Computed values

Calculations on a Sn dopant on a Ti site (Sn_Ti) (site 1 of 4) in Ti₄VC₂N₃ (R3m, No. 160) (sublattice concentration 1/16) with r²SCAN+SOC yield a near-Fermi-level density of states (DOS, window half-width ≈ 0.4 eV) of 0.382 states/eV per atom.
Calculations on a neutral Ti-on-Ru antisite (Ti_Ru) (next to 8 Ti) in Ti₂Ru₃IrAl₂ intermetallic (P4/mmm, No. 123) (calculated in a cell of 32 atoms) with PBEsol yield a near-Fermi-level density of states (DOS, window half-width ≈ 0.4 eV) of 0.476 states/eV per atom.
Calculations on the barium copper manganese selenide BaCuMnSe₃ (Cmcm, No. 63) with r²SCAN+rVV10 yield a near-Fermi-level density of states (DOS, window half-width ≈ 0.4 eV) of 0.478 states/eV per atom, a degree of spin polarisation around EF of 70.29 % and a max. atomic spin moment ms of 4.250 μ_B.
Calculations on Ta₄CrCo₇ intermetallic (C2, No. 5) (middle dopant–dopant configuration) with PBEsol yield a near-Fermi-level density of states (DOS, window half-width ≈ 0.4 eV) of 1.315 states/eV per atom and a pair binding energy (negative = bound) of -0.029 eV.
With LDA, we obtain for a neutral Ni interstitial (Niᵢ) in La₂Ni₃Zn₅ intermetallic (P4̄m2, No. 115) (calculated in a cell of 30 atoms) a near-Fermi-level density of states (DOS, window half-width ≈ 0.4 eV) of 0.646 states/eV per atom.
Calculations on the yttrium hafnium nitride Y₅HfN₆ (C2/m, No. 12) with HSE06 yield a near-Fermi-level density of states (DOS, window half-width ≈ 0.4 eV) of 0.112 states/eV per atom.
With HSE06, we obtain for a neutral Pd-on-Te antisite in MgPd5Te (P4/mmm) (28-atom cell) a near-Fermi-level density of states (DOS, window half-width ≈ 0.4 eV) of 0.398 states/eV per atom.
With r2SCAN, we obtain for Se substituting for P (3-fold site) in Yb2Ni12P7 (P-6) (1 in 14) (remark: doubtful: the average over energy may be far from the value at the Fermi level itself, and can even change the other way) a near-Fermi-level density of states (DOS, window half-width ≈ 0.4 eV) of 1.174 states/eV per atom.
With r2SCAN, we obtain for a neutral vacancy on the Ru sublattice (v_Ru) in V₃RuRh₄ intermetallic (Amm2, No. 38) (calculated in a cell of 32 atoms) a near-Fermi-level density of states (DOS, window half-width ≈ 0.4 eV) of 0.857 states/eV per atom, a degree of spin polarisation around EF of 10.11 %, a net spin magnetic moment per cell of 9.617 μ_B and a max. atomic spin moment ms of 1.159 μ_B.
With PBEsol, we obtain for HfZrCN (I4̄m2, No. 119) a near-Fermi-level density of states (DOS, window half-width ≈ 0.4 eV) of 0.239 states/eV per atom.
With r2SCAN, we obtain for ordered Mg₁.₇₅Cd₀.₂₅Rh (Imma, No. 74) (widely separated impurity pair) a near-Fermi-level density of states (DOS, window half-width ≈ 0.4 eV) of 0.376 states/eV per atom and a pair binding energy (negative = bound) of -0.001 eV.
Calculations on the titanium thallium tin carbide Ti₆TlSnC₂ (Fm3̄m, No. 225) with LDA yield a near-Fermi-level density of states (DOS, window half-width ≈ 0.4 eV) of 0.835 states/eV per atom, a Voigt–Reuss–Hill shear modulus of 82.83 GPa, an E_VRH of 214.2 GPa, a Ti₃SnC–Ti₃TlC mixing energy (Pm3̄m endmembers as reference) of -9.384 meV per atom, a Poisson's ratio νH in the Hill approximation of 0.293 and an aggregate compressional wave velocity VP of 6.229 km/s.
With r2SCAN, we obtain for Ta₂V₄RhNi intermetallic (Pm, No. 6) a near-Fermi-level density of states (DOS, window half-width ≈ 0.4 eV) of 0.999 states/eV per atom, a Voigt–Reuss–Hill shear modulus of 101.9 GPa, an E_VRH of 265.0 GPa, a V₆RhNi–Ta₆RhNi mixing energy (Pm3̄ endmembers as reference) of 34.80 meV per atom, a Poisson's ratio νH in the Hill approximation of 0.300 and an aggregate compressional wave velocity VP of 5.795 km/s.
Calculations on YZr₃Cu₂ intermetallic (P4mm, No. 99) with PBEsol yield a near-Fermi-level density of states (DOS, window half-width ≈ 0.4 eV) of 0.853 states/eV per atom, a Voigt–Reuss–Hill shear modulus of 42.35 GPa, an E_VRH of 111.0 GPa, a single-crystal elastic constant C11 of 151.7 GPa, a single-crystal elastic constant C12 of 60.43 GPa and a single-crystal elastic constant C13 of 79.69 GPa.
With r2SCAN, we obtain for Ta4NbMo2C7 (Cm) a near-Fermi-level density of states (DOS, window half-width ≈ 0.4 eV) of 0.384 states/eV per atom.
Calculations on a N dopant on an O site (N_O) (site 4 of 4) in barium niobium oxide Ba₂Nb₅O₉ (P4/mmm, No. 123) (sublattice concentration 1/18) with HSE06 yield a near-Fermi-level density of states (DOS, window half-width ≈ 0.4 eV) of 0.118 states/eV per atom.